We ran DFT (LDA) on neutral aluminum on the arsenic site (Al_As) in zincblende AlAs (54 atoms/cell) and found that its largest local magnetic moment (spin contribution) is 0.152 μ_B. When the (0001) face of rhombohedral CuMgO3 (No. 148) (thickness t = 9.1 Å) is calculated with DFT-PBE, the largest local magnetic moment (spin contribution) is 0.657 μ_B.